Relaxed structures from a DFT study of CrSi2 (P6222); C40 structure, in tension along [10-10]

They can include metastable forms, forms that only their symmetry keeps from distorting, and reference structures, such as a clean host or a free molecule. Many lattices were held, and may come from another functional.

The crystal (CrSi2), relaxed in r2SCAN with its tensile strain held at 1% and its other strains free:
{"group": "C222", "cell": {"a": 4.361, "b": 7.637, "c": 6.299}, "sites": [["Cr", "2c", 0, 0.5, 0.5], ["Cr", "4k", 0.25, 0.25, 0.8333], ["Si", "4h", 0, 0.1657, 0.5], ["Si", "8l", 0.2493, 0.0835, 0.1665]]}

The crystal (CrSi2), relaxed in r2SCAN with its tensile strain held at 2.5% and its other strains free:
{"group": "C222", "cell": {"a": 4.354, "b": 7.75, "c": 6.28}, "sites": [["Cr", "2d", 0, 0, 0.5], ["Cr", "4k", 0.25, 0.25, 0.1669], ["Si", "4h", 0, 0.3351, 0.5], ["Si", "8l", 0.2496, 0.4159, 0.8337]]}

The crystal (CrSi2), relaxed in r2SCAN with its tensile strain held at 5% and its other strains free:
{"group": "C222", "cell": {"a": 4.34, "b": 7.939, "c": 6.248}, "sites": [["Cr", "2c", 0, 0.5, 0.5], ["Cr", "4k", 0.25, 0.25, 0.8326], ["Si", "4h", 0, 0.1632, 0.5], ["Si", "8l", 0.2497, 0.4146, 0.1658]]}

The crystal (CrSi2), relaxed in r2SCAN with its tensile strain held at 7.5% and its other strains free:
{"group": "C222", "cell": {"a": 4.324, "b": 8.128, "c": 6.218}, "sites": [["Cr", "2d", 0, 0, 0.5], ["Cr", "4k", 0.25, 0.25, 0.1681], ["Si", "4h", 0, 0.3389, 0.5], ["Si", "8l", 0.2488, 0.087, 0.8349]]}

The crystal (CrSi2), relaxed in r2SCAN with its tensile strain held at 10% and its other strains free:
{"group": "C222", "cell": {"a": 4.31, "b": 8.317, "c": 6.186}, "sites": [["Cr", "2c", 0, 0.5, 0.5], ["Cr", "4k", 0.25, 0.25, 0.8312], ["Si", "4h", 0, 0.1586, 0.5], ["Si", "8l", 0.2476, 0.4111, 0.1645]]}

The crystal (CrSi2), relaxed in r2SCAN with its tensile strain held at 12.5% and its other strains free:
{"group": "C222", "cell": {"a": 4.294, "b": 8.506, "c": 6.153}, "sites": [["Cr", "2d", 0, 0, 0.5], ["Cr", "4k", 0.25, 0.25, 0.1698], ["Si", "4h", 0, 0.3441, 0.5], ["Si", "8l", 0.2459, 0.091, 0.8363]]}

The crystal (CrSi2), relaxed in r2SCAN with its tensile strain held at 17.5% and its other strains free:
{"group": "C222", "cell": {"a": 4.272, "b": 8.885, "c": 6.068}, "sites": [["Cr", "2c", 0, 0.5, 0.5], ["Cr", "4k", 0.25, 0.25, 0.8279], ["Si", "4h", 0, 0.1494, 0.5], ["Si", "8l", 0.2396, 0.4028, 0.1612]]}

The crystal (CrSi2), relaxed in r2SCAN with its tensile strain held at 16.25% and its other strains free:
{"group": "C222", "cell": {"a": 4.275, "b": 8.79, "c": 6.093}, "sites": [["Cr", "2d", 0, 0, 0.5], ["Cr", "4k", 0.25, 0.25, 0.1715], ["Si", "4h", 0, 0.3488, 0.5], ["Si", "8l", 0.2417, 0.0954, 0.8381]]}

The crystal (CrSi2), relaxed in r2SCAN with its tensile strain held at 15% and its other strains free:
{"group": "C222", "cell": {"a": 4.282, "b": 8.696, "c": 6.114}, "sites": [["Cr", "2d", 0, 0, 0.5], ["Cr", "4k", 0.25, 0.25, 0.1709], ["Si", "4h", 0, 0.3472, 0.5], ["Si", "8l", 0.243, 0.0939, 0.8375]]}

The crystal (CrSi2), relaxed in PBEsol with its tensile strain held at 1% and its other strains free:
{"group": "C222", "cell": {"a": 4.364, "b": 7.643, "c": 6.304}, "sites": [["Cr", "2d", 0, 0, 0.5], ["Cr", "4k", 0.25, 0.25, 0.1667], ["Si", "4h", 0, 0.334, 0.5], ["Si", "8l", 0.2498, 0.4164, 0.8335]]}

The crystal (CrSi2), relaxed in PBEsol with its tensile strain held at 2.5% and its other strains free:
{"group": "C222", "cell": {"a": 4.357, "b": 7.756, "c": 6.283}, "sites": [["Cr", "2d", 0, 0, 0.5], ["Cr", "4k", 0.25, 0.25, 0.1668], ["Si", "4h", 0, 0.3347, 0.5], ["Si", "8l", 0.2499, 0.0842, 0.8337]]}

The crystal (CrSi2), relaxed in PBEsol with its tensile strain held at 5% and its other strains free:
{"group": "C222", "cell": {"a": 4.342, "b": 7.945, "c": 6.251}, "sites": [["Cr", "2d", 0, 0, 0.5], ["Cr", "4k", 0.25, 0.25, 0.1672], ["Si", "4h", 0, 0.3364, 0.5], ["Si", "8l", 0.2493, 0.0857, 0.8341]]}

The crystal (CrSi2), relaxed in PBEsol with its tensile strain held at 7.5% and its other strains free:
{"group": "C222", "cell": {"a": 4.325, "b": 8.135, "c": 6.219}, "sites": [["Cr", "2d", 0, 0, 0.5], ["Cr", "4k", 0.25, 0.25, 0.168], ["Si", "4h", 0, 0.3384, 0.5], ["Si", "8l", 0.2483, 0.0873, 0.8347]]}

The crystal (CrSi2), relaxed in PBEsol with its tensile strain held at 10% and its other strains free:
{"group": "C222", "cell": {"a": 4.309, "b": 8.324, "c": 6.186}, "sites": [["Cr", "2d", 0, 0, 0.5], ["Cr", "4k", 0.25, 0.25, 0.1689], ["Si", "4h", 0, 0.3407, 0.5], ["Si", "8l", 0.2469, 0.0893, 0.8355]]}

The crystal (CrSi2), relaxed in PBEsol with its tensile strain held at 12.5% and its other strains free:
{"group": "C222", "cell": {"a": 4.293, "b": 8.513, "c": 6.15}, "sites": [["Cr", "2c", 0, 0.5, 0.5], ["Cr", "4k", 0.25, 0.25, 0.8305], ["Si", "4h", 0, 0.1567, 0.5], ["Si", "8l", 0.2451, 0.4085, 0.1638]]}

The crystal (CrSi2), relaxed in PBEsol with its tensile strain held at 17.5% and its other strains free:
{"group": "C222", "cell": {"a": 4.266, "b": 8.891, "c": 6.061}, "sites": [["Cr", "2c", 0, 0.5, 0.5], ["Cr", "4k", 0.25, 0.25, 0.8286], ["Si", "4h", 0, 0.1509, 0.5], ["Si", "8l", 0.2395, 0.4027, 0.1616]]}

The crystal (CrSi2), relaxed in PBEsol with its tensile strain held at 16.25% and its other strains free:
{"group": "C222", "cell": {"a": 4.272, "b": 8.797, "c": 6.086}, "sites": [["Cr", "2d", 0, 0, 0.5], ["Cr", "4k", 0.25, 0.25, 0.1709], ["Si", "4h", 0, 0.3475, 0.5], ["Si", "8l", 0.2411, 0.0957, 0.8378]]}

The crystal (CrSi2), relaxed in PBEsol with its tensile strain held at 15% and its other strains free:
{"group": "C222", "cell": {"a": 4.278, "b": 8.702, "c": 6.108}, "sites": [["Cr", "2d", 0, 0, 0.5], ["Cr", "4k", 0.25, 0.25, 0.1704], ["Si", "4h", 0, 0.346, 0.5], ["Si", "8l", 0.2427, 0.0942, 0.8372]]}

The crystal (CrSi2), relaxed in RPBE with its tensile strain held at 1% and its other strains free:
{"group": "C222", "cell": {"a": 4.424, "b": 7.746, "c": 6.377}, "sites": [["Cr", "2d", 0, 0, 0.5], ["Cr", "4k", 0.25, 0.25, 0.1667], ["Si", "4h", 0, 0.3344, 0.5], ["Si", "8l", 0.2492, 0.4166, 0.8334]]}

The crystal (CrSi2), relaxed in RPBE with its tensile strain held at 2.5% and its other strains free:
{"group": "C222", "cell": {"a": 4.417, "b": 7.861, "c": 6.356}, "sites": [["Cr", "2c", 0, 0.5, 0.5], ["Cr", "4k", 0.25, 0.25, 0.8331], ["Si", "4h", 0, 0.1648, 0.5], ["Si", "8l", 0.2494, 0.084, 0.1664]]}

The crystal (CrSi2), relaxed in RPBE with its tensile strain held at 5% and its other strains free:
{"group": "C222", "cell": {"a": 4.403, "b": 8.053, "c": 6.324}, "sites": [["Cr", "2c", 0, 0.5, 0.5], ["Cr", "4k", 0.25, 0.25, 0.8328], ["Si", "4h", 0, 0.1631, 0.5], ["Si", "8l", 0.2499, 0.4147, 0.166]]}

The crystal (CrSi2), relaxed in RPBE with its tensile strain held at 7.5% and its other strains free:
{"group": "C222", "cell": {"a": 4.387, "b": 8.245, "c": 6.292}, "sites": [["Cr", "2c", 0, 0.5, 0.5], ["Cr", "4k", 0.25, 0.25, 0.8319], ["Si", "4h", 0, 0.161, 0.5], ["Si", "8l", 0.249, 0.413, 0.1654]]}

The crystal (CrSi2), relaxed in RPBE with its tensile strain held at 10% and its other strains free:
{"group": "C222", "cell": {"a": 4.372, "b": 8.436, "c": 6.258}, "sites": [["Cr", "2c", 0, 0.5, 0.5], ["Cr", "4k", 0.25, 0.25, 0.831], ["Si", "4h", 0, 0.1587, 0.5], ["Si", "8l", 0.2477, 0.4111, 0.1647]]}

The crystal (CrSi2), relaxed in RPBE with its tensile strain held at 12.5% and its other strains free:
{"group": "C222", "cell": {"a": 4.355, "b": 8.628, "c": 6.225}, "sites": [["Cr", "2d", 0, 0, 0.5], ["Cr", "4k", 0.25, 0.25, 0.1701], ["Si", "4h", 0, 0.344, 0.5], ["Si", "8l", 0.2459, 0.0911, 0.8361]]}

The crystal (CrSi2), relaxed in RPBE with its tensile strain held at 17.5% and its other strains free:
{"group": "C222", "cell": {"a": 4.33, "b": 9.012, "c": 6.134}, "sites": [["Cr", "2d", 0, 0, 0.5], ["Cr", "4k", 0.25, 0.25, 0.1717], ["Si", "4h", 0, 0.35, 0.5], ["Si", "8l", 0.24, 0.097, 0.8383]]}

The crystal (CrSi2), relaxed in RPBE with its tensile strain held at 16.25% and its other strains free:
{"group": "C222", "cell": {"a": 4.336, "b": 8.916, "c": 6.159}, "sites": [["Cr", "2c", 0, 0.5, 0.5], ["Cr", "4k", 0.25, 0.25, 0.8288], ["Si", "4h", 0, 0.1516, 0.5], ["Si", "8l", 0.2417, 0.4046, 0.1624]]}

The crystal (CrSi2), relaxed in RPBE with its tensile strain held at 15% and its other strains free:
{"group": "C222", "cell": {"a": 4.343, "b": 8.82, "c": 6.18}, "sites": [["Cr", "2d", 0, 0, 0.5], ["Cr", "4k", 0.25, 0.25, 0.1707], ["Si", "4h", 0, 0.3469, 0.5], ["Si", "8l", 0.2431, 0.094, 0.837]]}
